Simulation summary

crystal; symmetry; system; method; volume per atom [Å3/atom]
W₂MoN₃; Amm2; +1.5% biaxial strain in the (010) plane; BLYP; 11